HISS run on orthorhombic InGaSSe (100) (Pmn2_1), d_slab = 5.8 Å finished: electron affinity χ = 4.89 eV
SOGGA run on CaScAu4Al2 (R-3m), Ga substituting for Al, 1 in 8 finished: electronic density of states near the Fermi level (within about 0.4 eV) = 0.411 states/eV per atom
r2SCAN meta-GGA run on NaS (I4/mmm) finished: electron band mass = 0.58 m₀
r2SCAN+D4 run on Ca2Al3 (Fdd2) finished: electronic density of states near the Fermi level (within about 0.2 eV) = 0.458 states/eV per atom